Computed values

## MgYAu2 (Fm-3m, No. 225)
SCAN results
average volume per atom: 20 Å³/atom